Calculated properties

hexagonal TaB2 | rSCAN | density of states within about 0.4 eV of the Fermi level: 0.315 states/eV per atom
antifluorite Na2Te, uniaxially strained by -3% along [001] | PET-OMat-S (machine-learned potential) | energy relative to the unstrained cell: 2.228 meV/atom | uniaxial stress, positive in tension: -0.765 GPa